Simulation summary

* Fe(NH₃)₂(H₂O)₄³⁺ (aq), high-spin octahedral, S = 5/2: ωB97M-V/SMD//B3LYP-D4 with no outer waters IAO net charge q(Fe) 1.98 e, average IAO charge per NH3 ligand 0.22 e, mean net charge per inner-sphere water molecule in the intrinsic atomic orbital basis 0.15 e, IAO charge on the most positive H 0.456 e, spin population on Fe 4.39
* gas-phase reaction BBr2 → BBr + Br: CCSD(T)//PBE0-D3(BJ) (remark: not checked against measurements) bond dissociation enthalpy, ΔH_298 257.7 kJ/mol
* monoclinic YAl₃N₄ (yttrium aluminum nitride) [Cm, monoclinic], point defect S_N, ordered-alloy cell, site 2a, Al coordination number 4, mean interatomic distance to these Al atoms 2.02 Å: r²SCAN with HSE06 band edges (remark: this method missed its lab check) highest stable charge state 1 e, q_min (lowest stable charge state) 0.00 e
* gas-phase reaction Hf(vinyl)(NMe2)3 → Hf(NMe2)3 + vinyl: PBE0-D3(BJ) R(Hf-C_LG) in the reactant, LG = leaving group 2.234 Å, total bond order to the leaving ligand (Wiberg-Mayer analysis) 0.76, relaxed stretching force constant of the bond being broken 186 N/m, total Bader charge of the departing ligand in the reactant complex -0.63 e, bond snapping energy (electronic, unrelaxed fragments) 405 kJ/mol
* hydroxylated monoclinic HfO2(-111), with 2.3 terminal OH and 2.3 bridging OH per nm², F atom (bonded to C, and to Hf of the surface) of intact adsorbed hexafluoroacetylacetone (enol), coverage 0.76 per nm²: r²SCAN ΔSCF on r²SCAN+rVV10 geometries (remark: not checked against measurements; at best metastable, as a reacted form is lower; a bond of the surface opens) F 1s binding energy shift relative to F bonded to C in gas-phase hexafluoroacetylacetone (1.35 Å from its heavy neighbor) -1.38 eV, initial-state part of the F 1s shift (relative to F bonded to C in gaseous Hhfac, 1.35 Å from its heavy neighbour) 0.26 eV, final-state (screening) part of the F 1s shift (relative to F bonded to C in gaseous Hhfac, 1.35 Å from its heavy neighbour) -1.64 eV
* 4H-SiC, point defect Wᵢ, total magnetization (μB): 1 for q = +3, 0 for q = +2: DD-r²SCAN ε(2+/3+) − E_v 0.70 eV, E_c − ε(2+/3+) 2.80 eV
* SiCl₂I(ads) → SiCl₂(ads) + I(ads) on Si-terminated IrSi(011) (axes b < a < c): rev-vdW-DF2 (remark: this method missed its lab check) activation energy from the adsorbed reactant 0.17 eV
* a shorted capacitor of tetragonal (P4mm) BaTiO3 (001) between Ru-ended RuAl(001) electrodes, 16 cation planes thick, ending in TiO2 below and BaO above, CsCl-type RuAl strained to fit the film, abrupt single-domain model, polarized toward the top interface, planes counted from the interface that the polarization points away from: r²SCAN+rVV10 (remark: not checked against measurements; the electrode is strained by up to 5.9%) out-of-plane polar shift between the cation and anion sublattices at cation layer 7 0.09 Å, out-of-plane polar shift between the cation and anion sublattices at cation layer 8 0.07 Å, out-of-plane polar shift between the cation and anion sublattices at cation layer 9 0.09 Å, out-of-plane polar shift between the cation and anion sublattices at cation layer 10 0.07 Å, out-of-plane polar shift between the cation and anion sublattices at cation layer 11 0.09 Å, out-of-plane polar shift between the cation and anion sublattices at cation layer 12 0.07 Å
* bare amorphous Al2O3, surface Al atom (bonded to 3 O, and to C of the adsorbate; 0.2 Å below the adsorbate-free surface's top heavy atom) beside reacted AlMe3 (split into C2H6Al (on Al and O) and CH3 (on Al)), coverage 0.90 per nm²: PBEsol ΔSCF on r²SCAN+rVV10 geometries (remark: its lab check passed, but had no case like this; one small patch, and a learned potential made the glass; its calibration, in a metal, may not carry over; other products may be lower) Al 2p3/2 binding energy (referenced to the vacuum level of the adsorbate-free surface, calibrated to one measured line) 80.14 eV
* surface-bound CO on the mixed Al/Rh-terminated (110) plane of RhAl, slab cell with a surface area of 1.01 nm²: rev-vdW-DF2 (remark: not checked against measurements; a forced packing, past saturation) mean adsorption energy per adsorbate at 12.9 per nm² (negative values mean binding) -0.98 eV, mean adsorption energy per adsorbate at 13.8 per nm² (negative values mean binding) -0.85 eV, mean adsorption energy per adsorbate at 15.8 per nm² (negative values mean binding) -0.63 eV
* cubic TaC (tantalum carbide) [Fm3̄m, cubic], point defect Fᵢ, most stable configuration, F on the site of a displaced C atom, 6 Ta and 4 C neighboring F, host C left off lattice positions: r2SCAN (remark: rough, from a coarse k-mesh) Ω_rel 12.7 Å3
* Si-terminated (112) slab of tetragonal WSi₂ with Ge substituted at one Si site 0.5 Å below the surface: r²SCAN+rVV10 on rescaled rev-vdW-DF2 geometries (remark: the same calculation in rev-vdW-DF2 missed its lab check on pure metals) Ge_Si defect formation energy with chemical potentials from solid Ge and solid Si 0.08 eV, E_segr from a like site at 4.4 Å depth to this site (negative if exothermic) -0.58 eV